DFT results

ZnAcPO [P4/nmm] | DFT-HSE06 | heat of formation: -1.98 eV atom⁻¹